Q: What does r2SCAN+U give for CrNpO6Sr2 (space group I4/m)?
A: The volume is 13.4 Å³ per atom.

Q: What does r2SCAN give for ILaSiY (space group P3m1)?
A: The crystallographic density D_x is 5.06 g/cm3, the E_hull (compound itself excluded from the hull) is 151 meV per atom, the cohesion energy is 4.53 eV per atom and the density of states at the Fermi level is 0.62 per eV per atom.

Task: estimate the PBE result for TiN on GaN with an interlayer of 13 aluminum nitride planes followed by one gallium nitride plane (strain +0%, indium in plane no. 3 of the channel) (remark: planes in order from the GaN).
Answer: sheet density 31.0 10¹²/cm², average barrier height 1.76 eV, min. buckling of a nitride atomic layer 0.57 Å, depth of the confined electron gas 5.76 Å and subband energy separation 0.974 eV

Task: estimate the r2SCAN+rVV10 result for F4LiO2Tc (space group P-42_1m).
Answer: volume 11.6 Å³ per atom